{"formula": "zinc-blende ZnSe", "sg": "F4̄3m", "case": "boron at the zinc position, +1 charge state, 1 × 10²⁰ defects per cm³, at 300 K within the relaxation time approximation, excluding scattering by free carriers", "xc": "r2SCAN + T-matrix and Boltzmann transport", "remark": "this method missed its lab check on dopants that give free carriers; the defect's scattering is probably a little low", "phonon frequency (below which 50% of the heat is carried) [THz]": 1.3, "phonon mean free path (below which 50% of the heat is carried) [nm]": 140}
{"formula": "amorphous InGaZnO_x (In/Ga/Zn molar ratio 5/1/3)", "case": "O atom (bonded to 3 In at 2.10 to 2.15 Å), no defects, quench #1", "xc": "r2SCAN with semicore states", "remark": "such values missed their lab check; a learned potential made the glass", "quadrupole coupling C_Q of ¹⁷O [MHz]": 3.69}
{"formula": "gas-phase reaction AlH2(dmap) → AlH2 + dmap", "case": "dmap: 1-dimethylamino-2-propoxide", "xc": "a collision-limit estimate on PBE0-D3(BJ) with Lindemann falloff", "remark": "not checked against measurements", "log10 of an upper bound on the rate constant in s⁻¹ (300 °C, in 100 Pa of N2)": -29.5}
{"formula": "single interstitial Al atom in a-SiBCN:H with 8% H", "case": "+3 charge state, Fermi level at the middle of the gap, averaged over supercells using the most stable site in each", "xc": "r²SCAN", "remark": "not checked against measurements; the glass is a bond-switching model; the guest binds to a flaw of the glass in some cells; the glass settled further in some cells", "solution energy (against bulk Al) [eV]": 0.36, "solution energy (against a free Al atom) [eV]": -3.22}
{"formula": "amorphous InGaZnO_x (In/Ga/Zn molar ratio 2/3/1)", "case": "O atom (bonded to 1 In and 2 Ga; 3.00 Å from the defect) at interstitial H (charge -1; as H on metal; nearest metals Zn at 1.6 Å, Ga at 2.6 Å, Ga at 2.7 Å, Ga at 3.1 Å and Ga at 3.1 Å)", "xc": "r²SCAN", "remark": "not checked against measurements; a learned potential made the glass; usually not the lowest form at this charge; without the cell's charged background, about 0.2 eV higher per unit of positive charge; with the core hole its sign may differ", "initial-state O 1s binding-energy shift (relative to its element's mean in the defect-free film) [eV]": -0.04, "initial-state O 1s binding-energy shift (relative to the same atom without the defect) [eV]": -0.01}
{"formula": "amorphous In-Ga oxide (In:Ga = 1:2)", "case": "Ga atom (bonded to 5 O at 1.82 to 2.29 Å), defect-free, quenched sample 1", "xc": "r2SCAN with semicore states", "remark": "such values missed their lab check; a learned potential made the glass", "quadrupole coupling C_Q of ⁷¹Ga [MHz]": 15.7}
{"formula": "freestanding (011)-oriented monoclinic HfO₂ (P21/c) thin film with a thickness of 8 cation layers", "case": "surface substitution 3 O → 2 N, coverage 1 per 37 Å² on each side", "xc": "HSE06 on r2SCAN+rVV10 geometries", "remark": "this method missed its lab check; the k-mesh can miss a band edge", "ionisation energy (from the bulk band edge, mean of both faces) [eV]": 6.56}
{"formula": "decomposition step of surface-bound cyclic CCH(O)CH₂CHCHCH to cyclic CCH(O)CHCHCHCH plus adsorbed H on Ru(101̄1)", "xc": "rev-vdW-DF2", "C-H distance in the transition state (breaking bond) [Å]": 1.35, "magnitude of the transition state's imaginary frequency (rigid slab) [cm-1]": 411, "net Bader charge on the adsorbate in the transition state [e]": -1.08, "zero-point correction to the forward barrier [eV]": -0.13}
{"formula": "Pt in place of one Ir atom 4.6 Å below the stepped Ir(211) surface", "xc": "RPBE on rescaled rev-vdW-DF2 geometries", "remark": "the same calculation in rev-vdW-DF2 missed its lab check on pure metals", "substitution energy (Pt taken from solid Pt, Ir returned to solid Ir) [eV]": 0.27}
{"formula": "low-density amorphous structure of InGaZnO₄ at 4.75 grams per cubic centimetre", "case": "O atom (bonded to 1 In, 1 Ga and 1 Zn; 3.59 Å from the defect) at an O vacancy (charge +2; the missing O was bonded to 2 In and 1 Zn; nearest metals Zn at 2.4 Å, Zn at 2.8 Å, In at 2.9 Å, Ga at 3.9 Å and Zn at 4.0 Å)", "xc": "LAK on r2SCAN geometries", "remark": "such values missed their lab check; a learned potential made the glass; includes a lasting rearrangement of the glass", "quadrupole coupling C_Q of ¹⁷O [MHz]": 5.61}
{"formula": "N₂ interstitial in amorphous Ga₂O₃", "case": "relative to N₂ gas with E_F at the conduction band minimum, for a void-adjacent site whose q = 0 configuration is molecular N₂ with neither N metal-bound", "xc": "r²SCAN", "remark": "a learned potential made the glass; not checked against measurements; without dispersion; one site in one model", "formation energy (charge 0) [eV]": 0.44}
{"formula": "cubic niobium monocarbide", "sg": "Fm3̄m", "case": "aluminum hopping between interstitial positions", "xc": "r²SCAN", "Bader charge of Al (at the transition state) [e]": 2.28, "magnetic moment of Al (at the transition state) [μB]": 0.0, "relaxation volume (at the transition state) [Å³]": 20.1, "shortest Al-C distance (at the transition state) [Å]": 1.83, "shortest Al-Nb distance (at the transition state) [Å]": 2.18}